Computed values

Within r2SCAN, Ag7Mg2Zn2 (Imm2, #44) is found to have an Ag 4d electron count per atom (filled states) of 9.9, a barycentre of the filled part of the Ag 4d band referenced to the Fermi energy of -5.12 eV, a Zn 3d electron count per atom (filled states) of 10 and a barycentre of the filled part of the Zn 3d band referenced to the Fermi energy of -7.66 eV.
Ag5AlCa6 (Immm, #71) was studied in r2SCAN, where its imaginary part of the interband dielectric function at 0.5 eV equals 91, its imaginary part of the interband dielectric function at 0.75 eV equals 37, its imaginary part of the interband dielectric function at 1 eV equals 12, its imaginary part of the interband dielectric function at 1.25 eV equals 6.1, its imaginary part of the interband dielectric function at 1.5 eV equals 4.0 and its imaginary part of the interband dielectric function at 2 eV equals 6.1.